With rev-vdW-DF2, we obtain for the reaction Ti(cyclo[CCHCHCHCH])Cl3* → TiCl3* + cyclo[CCHCHCHCH]* on Si-terminated C49-TiSi2(021) (axes a < c < b) (remark: the saddle has no imaginary mode on a rigid slab; a much lower path may exist; DFT didn't follow the whole path) a r(Ti···C) of the scissile bond in the transition structure of 2.37 Å, a net adsorbate charge at the transition state from Bader analysis of -1.22 e and a zero-point energy contribution to the forward activation barrier of -0.07 eV.
Calculations on decomposition of adsorbed Ti(CH2)(CH3) to adsorbed Ti(CH3) and adsorbed CH2 on Si/Ti-terminated Ti5Si3(0001) with rev-vdW-DF2 (remark: the program warned about an electronic state) yield a r(Ti···C) of the scissile bond in the transition structure of 2.55 Å, a TS imaginary mode frequency with a frozen slab (absolute value) of 56 cm⁻¹, a net adsorbate charge at the transition state from Bader analysis of -0.65 e and a zero-point energy contribution to the forward activation barrier of -0.01 eV.